{"compound": "antipolar orthorhombic (Pbca) Hf0.5Zr0.5O2 doped with 6.25 cat.% Sc, charge-compensated by oxygen vacancies on 1.56% of the O sites", "system": "coherent with the (111) plane of the polar phase at +2% biaxial strain, in its own most stable orientation, one SQS supercell (Hf15Zr15Sc2O63)", "method": "r2SCAN+rVV10", "remark": "not checked against measurements", "energy relative to the polar Pca21 film [meV per formula unit]": -6.6}
{"compound": "HfO2 in the antipolar orthorhombic phase, space group Pbca (No. 61)", "system": "-2% biaxial strain relative to the polar phase's (111) plane, lowest-energy orientation for this phase", "method": "DFT (LDA)", "remark": "not checked against measurements", "energy relative to the polar Pca21 film [meV per formula unit]": -24.5}
{"compound": "m-phase ZrO2 with P21/c symmetry", "system": "-1% biaxial strain relative to the polar phase's (001) plane, lowest-energy orientation for this phase", "method": "DFT (LDA)", "remark": "not checked against measurements", "energy relative to the polar Pca21 film [meV per formula unit]": -31.3}
{"compound": "polar orthorhombic (Pca21) Hf0.5Zr0.5O2 with Ti on 6.25% of the cation sites", "system": "clamped to the polar phase's (001) plane at 0% biaxial strain, in its own lowest orientation, one quasi-random Hf15Zr15Ti2O64 cell", "method": "DFT (LDA)", "remark": "not checked against measurements", "energy relative to the polar Pca21 film [meV per formula unit]": 0.0}
{"compound": "Pca2₁ ZrO2 with 6.25% Y on cation sites, compensated by vacancies on 1.56% of O sites", "system": "coherent with the (111) plane of the polar phase at -2% biaxial strain, in its own most stable orientation, one SQS supercell (Zr30Y2O63)", "method": "DFT-PBEsol", "remark": "not checked against measurements", "energy relative to the polar Pca21 film [meV per formula unit]": -0.7}
{"compound": "tetragonal (P42/nmc) phase of ZrO2 doped with Ca on 3.12% of cation sites, with 1.56% of the O sites vacant for charge compensation", "system": "coherent with the (001) plane of the polar phase at -2% biaxial strain, in its own most stable orientation, one SQS supercell (Zr31CaO63)", "method": "r2SCAN+rVV10", "remark": "this method missed its lab check", "energy relative to the polar Pca21 film [meV per formula unit]": 5.3}
{"compound": "Pca2₁ ZrO2 with 3.12% Sr on cation sites, compensated by vacancies on 1.56% of O sites", "system": "coherent with the (001) plane of the polar phase at -3% biaxial strain, in its own most stable orientation, one SQS supercell (Zr31SrO63)", "method": "HSE06 on r2SCAN+rVV10 geometries", "remark": "not checked against measurements", "energy relative to the polar Pca21 film [meV per formula unit]": -55.8}
{"compound": "Pca2₁ HfO2 with 3.12% Ca on cation sites, compensated by vacancies on 1.56% of O sites", "system": "coherent with the (111) plane of the polar phase at +1% biaxial strain, in its own most stable orientation, one SQS supercell (Hf31CaO63)", "method": "HSE06 on r2SCAN+rVV10 geometries", "remark": "not checked against measurements", "energy relative to the polar Pca21 film [meV per formula unit]": 0.0}
{"compound": "antipolar Pbca-ZrO2 with 6.25% of the host cations replaced by germanium", "system": "coherent with the (111) plane of the polar phase at 0% biaxial strain, in its own most stable orientation, one SQS supercell (Zr30Ge2O64)", "method": "DFT (LDA)", "remark": "not checked against measurements", "energy relative to the polar Pca21 film [meV per formula unit]": 10.0}
{"compound": "tetragonal (P42/nmc) ZrO2 with Gd on 6.25% of the cation sites and compensating vacancies on 1.56% of the O sites", "system": "clamped to the polar phase's (111) plane at +1% biaxial strain, in its own lowest orientation, one quasi-random Zr30Gd2O63 cell", "method": "DFT (LDA)", "remark": "the same calculation in r2SCAN+rVV10 missed its lab check", "energy relative to the polar Pca21 film [meV per formula unit]": -17.5}
{"compound": "monoclinic (P21/c) Hf0.5Zr0.5O2 with Ga on 6.25% of the cation sites and compensating vacancies on 1.56% of the O sites", "system": "clamped to the polar phase's (111) plane at +2% biaxial strain, in its own lowest orientation, one quasi-random Hf15Zr15Ga2O63 cell", "method": "DFT (LDA)", "remark": "not checked against measurements", "energy relative to the polar Pca21 film [meV per formula unit]": -0.6}
{"compound": "antipolar orthorhombic (Pbca) Hf0.5Zr0.5O2 with La on 6.25% of the cation sites and compensating vacancies on 1.56% of the O sites", "system": "clamped to the polar phase's (001) plane at +2% biaxial strain, in its own lowest orientation, one quasi-random Hf15Zr15La2O63 cell", "method": "r2SCAN+rVV10", "remark": "not checked against measurements", "energy relative to the polar Pca21 film [meV per formula unit]": -19.0}
{"compound": "HfO2:Si (Pca2₁, Si on 6.25% of cation sites)", "system": "coherent with the (001) plane of the polar phase at -3% biaxial strain, in its own most stable orientation, one SQS supercell (Hf30Si2O64)", "method": "r2SCAN+rVV10", "remark": "not checked against measurements", "energy relative to the polar Pca21 film [meV per formula unit]": -15.2}
{"compound": "monoclinic (P21/c) Hf0.5Zr0.5O2 with Ge on 6.25% of the cation sites", "system": "clamped to the polar phase's (111) plane at -1% biaxial strain, in its own lowest orientation, one quasi-random Hf15Zr15Ge2O64 cell", "method": "DFT-r2SCAN", "remark": "not checked against measurements; the monoclinic phase is strongly distorted", "energy relative to the polar Pca21 film [meV per formula unit]": -16.7}
{"compound": "Pca2₁ ZrO2 with 3.12% Mg on cation sites, compensated by vacancies on 1.56% of O sites", "system": "coherent with the (001) plane of the polar phase at -3% biaxial strain, in its own most stable orientation, one SQS supercell (Zr31MgO63)", "method": "DFT-r2SCAN", "remark": "not checked against measurements", "energy relative to the polar Pca21 film [meV per formula unit]": -58.1}
{"compound": "antipolar orthorhombic (Pbca) Hf0.5Zr0.5O2 doped with 6.25 cat.% Al, charge-compensated by oxygen vacancies on 1.56% of the O sites", "system": "coherent with the (001) plane of the polar phase at -3% biaxial strain, in its own most stable orientation, one SQS supercell (Hf15Zr15Al2O63)", "method": "r2SCAN+rVV10", "remark": "not checked against measurements", "energy relative to the polar Pca21 film [meV per formula unit]": -67.5}
{"compound": "antipolar Pbca-ZrO2 with 6.25% of the host cations replaced by titanium", "system": "coherent with the (111) plane of the polar phase at 0% biaxial strain, in its own most stable orientation, one SQS supercell (Zr30Ti2O64)", "method": "DFT-r2SCAN", "remark": "not checked against measurements", "energy relative to the polar Pca21 film [meV per formula unit]": -2.7}
{"compound": "Ba-substituted m-phase ZrO2 (P21/c) with a Ba cation fraction of 3.12% and a compensating O-vacancy fraction of 1.56%", "system": "coherent with the (111) plane of the polar phase at +1% biaxial strain, in its own most stable orientation, one SQS supercell (Zr31BaO63)", "method": "r2SCAN+rVV10", "remark": "not checked against measurements", "energy relative to the polar Pca21 film [meV per formula unit]": 22.9}
{"compound": "tetragonal (P42/nmc) phase of HfO2 doped with Ba on 3.12% of cation sites, with 1.56% of the O sites vacant for charge compensation", "system": "coherent with the (001) plane of the polar phase at +1% biaxial strain, in its own most stable orientation, one SQS supercell (Hf31BaO63)", "method": "r2SCAN+rVV10", "remark": "this method missed its lab check; the tetragonal cell is distorted, and is tetragonal only on average", "energy relative to the polar Pca21 film [meV per formula unit]": 79.6}
{"compound": "HfO2 in the tetragonal P42/nmc phase with 6.25% titanium substitution on the cation sublattice", "system": "coherent with the (111) plane of the polar phase at -1% biaxial strain, in its own most stable orientation, one SQS supercell (Hf30Ti2O64)", "method": "DFT-r2SCAN", "remark": "the same calculation in r2SCAN+rVV10 missed its lab check; the tetragonal cell is distorted, and is tetragonal only on average", "energy relative to the polar Pca21 film [meV per formula unit]": 45.4}
{"compound": "Pca2₁ Hf0.5Zr0.5O2 with 6.25% Y on cation sites, compensated by vacancies on 1.56% of O sites", "system": "coherent with the (111) plane of the polar phase at -1% biaxial strain, in its own most stable orientation, one SQS supercell (Hf15Zr15Y2O63)", "method": "HSE06 on r2SCAN+rVV10 geometries", "remark": "not checked against measurements", "energy relative to the polar Pca21 film [meV per formula unit]": 0.0}
{"compound": "antipolar Pbca-Hf0.5Zr0.5O2 with 6.25% of the host cations replaced by cerium", "system": "coherent with the (001) plane of the polar phase at 0% biaxial strain, in its own most stable orientation, one SQS supercell (Hf15Zr15Ce2O64)", "method": "DFT-PBEsol", "remark": "not checked against measurements", "energy relative to the polar Pca21 film [meV per formula unit]": -8.6}
{"compound": "polar orthorhombic (Pca21) Hf0.5Zr0.5O2", "system": "clamped to the polar phase's (111) plane at +3% biaxial strain, in its own lowest orientation, one quasi-random Hf16Zr16O64 cell", "method": "r2SCAN+rVV10", "remark": "not checked against measurements", "energy relative to the polar Pca21 film [meV per formula unit]": 0.0}
{"compound": "polar orthorhombic (Pca21) ZrO2 with Sc on 6.25% of the cation sites and compensating vacancies on 1.56% of the O sites", "system": "clamped to the polar phase's (111) plane at 0% biaxial strain, in its own lowest orientation, one quasi-random Zr30Sc2O63 cell", "method": "DFT (LDA)", "remark": "not checked against measurements", "energy relative to the polar Pca21 film [meV per formula unit]": -0.3}
{"compound": "tetragonal (P42/nmc) HfO2 with Ce on 6.25% of the cation sites", "system": "clamped to the polar phase's (111) plane at -3% biaxial strain, in its own lowest orientation, one quasi-random Hf30Ce2O64 cell", "method": "HSE06 on r2SCAN+rVV10 geometries", "remark": "the same calculation in r2SCAN+rVV10 missed its lab check; the tetragonal cell is distorted, and is tetragonal only on average", "energy relative to the polar Pca21 film [meV per formula unit]": -57.1}
{"compound": "antipolar Pbca-ZrO2 with 6.25% of the host cations replaced by cerium", "system": "coherent with the (111) plane of the polar phase at -3% biaxial strain, in its own most stable orientation, one SQS supercell (Zr30Ce2O64)", "method": "r2SCAN+rVV10", "remark": "not checked against measurements", "energy relative to the polar Pca21 film [meV per formula unit]": -13.1}